Simulation summary

Task: estimate the TM result for the ilmenite-type calcium tin oxide(10-11) surface (thickness t = 18.2 Å) (remark: doubtful: it includes the strain energy of another functional's geometry).
Answer: surface energy σ 1.48 J/m²

Task: estimate the r2SCAN result for the CoPtNi3(11-20) surface (R3m) (thickness t = 5.1 Å) (remark: doubtful: it includes the strain energy of another functional's geometry).
Answer: surface energy σ 2.14 J/m²

Q: What does r2SCAN+rVV10 give for the TiPdNiSn(110) surface (F-43m) (thickness t = 4.4 Å)?
A: The surface energy σ is 1.58 J/m².

Task: estimate the r2SCAN result for the Zr2CuSi4(001) surface (Cmcm) (thickness t = 9.2 Å).
Answer: surface energy σ 1.86 J/m²

Q: What does HSE06 give for the (10-10) surface of Y2ScGa6 (P6/mmm) (6.3 Å film) (remark: doubtful: it includes the strain energy of another functional's geometry)?
A: The surface energy σ is 1.20 J/m².

Task: estimate the MACE-MPA-0 (machine-learned potential) result for the RhNiCuGa(110) surface (F-43m) (thickness t = 8.2 Å).
Answer: surface energy σ 1.49 J/m²

Q: What does PET-OMat-S (machine-learned potential) give for the Ti3Ru(110) surface (Fm-3m) (thickness t = 11.0 Å)?
A: The surface energy σ is 1.67 J/m².

Q: What does HSE06 give for the Ag2CdSiSSe3(010) surface (Cm) (thickness t = 12.2 Å)?
A: The surface energy σ is 0.35 J/m².

Q: What does PBEsol+U give for the FeSeS(010) surface (P21/c) (thickness t = 13.8 Å) (remark: doubtful: it includes the strain energy of another functional's geometry)?
A: The surface energy σ is 1.14 J/m².

Task: estimate the r2SCAN+SOC result for the Ir2Si(110) surface (Fm-3m) (thickness t = 11.9 Å) (remark: doubtful: it includes the strain energy of another functional's geometry).
Answer: surface energy σ 2.25 J/m²

Task: estimate the EAM (force field) result for the (001) surface of MoNi3 (Pmmn) (8.8 Å film).
Answer: surface energy σ 2.21 J/m²

Task: estimate the PBEsol+D3 result for the (11-20) surface of Na5HCl4 (R-3m) (5.8 Å film) (remark: doubtful: it includes the strain energy of another functional's geometry).
Answer: surface energy σ 0.56 J/m²

Task: estimate the PBEsol result for the SrZn2P2(101) surface (I4/mmm) (thickness t = 11.2 Å).
Answer: surface energy σ 0.70 J/m²

Task: estimate the WC result for the clinopyroxene NaFeGe2O6(001) surface (thickness t = 5.3 Å) (remark: not the ground state; doubtful: it includes the strain energy of another functional's geometry).
Answer: surface energy σ 1.10 J/m²

Task: estimate the HSE06 result for the Cs2Po5(001) surface (C2/m) (thickness t = 5.3 Å) (remark: doubtful: it includes the strain energy of another functional's geometry).
Answer: surface energy σ 0.13 J/m²

Task: estimate the PET-OMat-S (machine-learned potential) result for the Hf4SnC2Se(11-20) surface (P-6m2) (thickness t = 6.7 Å).
Answer: surface energy σ 1.96 J/m²

Q: What does LDA give for the NiSbTe(001) surface (P213) (thickness t = 9.4 Å) (remark: doubtful: it includes the strain energy of another functional's geometry)?
A: The surface energy σ is 0.64 J/m².

Task: estimate the PBEsol result for the Ba4SbTe2Br(100) surface (I4/mmm) (thickness t = 13.8 Å).
Answer: surface energy σ 0.30 J/m²

Q: What does r2SCAN+SOC give for the LaHfRh2(110) surface (P4/mmm) (thickness t = 4.6 Å)?
A: The surface energy σ is 1.13 J/m².

Task: estimate the r2SCAN result for the Zr2CoNi(010) surface (P21/m) (thickness t = 6.0 Å).
Answer: surface energy σ 2.09 J/m²

Task: estimate the r2SCAN result for the Ir5Rh(110) surface (Amm2) (thickness t = 3.5 Å) (remark: doubtful: it includes the strain energy of another functional's geometry).
Answer: surface energy σ 2.70 J/m²

Task: estimate the PBEsol result for the (010) surface of HgZn4S4Se (Imm2) (7.8 Å film).
Answer: surface energy σ 0.41 J/m²

Task: estimate the r2SCAN result for the Ta2Nb5(0001) surface (R-3m) (thickness t = 6.6 Å).
Answer: surface energy σ 2.90 J/m²

Task: estimate the HSE06 result for the (100) surface of Sc5BiSe4 (Immm) (7.8 Å film) (remark: doubtful: it includes the strain energy of another functional's geometry).
Answer: surface energy σ 0.77 J/m²

Q: What does LDA give for the Ti6C5O(010) surface (C2/m) (thickness t = 13.6 Å) (remark: doubtful: it includes the strain energy of another functional's geometry)?
A: The surface energy σ is 4.49 J/m².

Q: What does HSE12s give for the K2Ag2GeS4(001) surface (Fddd) (thickness t = 20.7 Å) (remark: doubtful: it includes the strain energy of another functional's geometry)?
A: The surface energy σ is 0.19 J/m².

Task: estimate the r2SCAN result for the RuIr2Co2(10-10) surface (P-3m1) (thickness t = 9.2 Å) (remark: doubtful: it includes the strain energy of another functional's geometry).
Answer: surface energy σ 2.93 J/m²

Q: What does PBEsol give for the nickel monoaluminide(11-20) surface (P3m1) (thickness t = 8.2 Å)?
A: The surface energy σ is 1.71 J/m².

Q: What does HISS+SOC give for the Pb3SnS3Se(11-20) surface (R3m) (thickness t = 6.3 Å) (remark: doubtful: it includes the strain energy of another functional's geometry)?
A: The surface energy σ is 0.35 J/m².

Task: estimate the WC result for the NbMo(110) surface (Pm-3m) (thickness t = 6.8 Å) (remark: doubtful: it includes the strain energy of another functional's geometry).
Answer: surface energy σ 3.03 J/m²

Q: What does PET-OMAD-S (machine-learned potential) give for the ZrTiN2(010) surface (C2/m) (thickness t = 6.2 Å)?
A: The surface energy σ is 2.86 J/m².

Q: What does r2SCAN give for the InNiF6(10-10) surface (R-3) (thickness t = 5.8 Å)?
A: The surface energy σ is 0.59 J/m².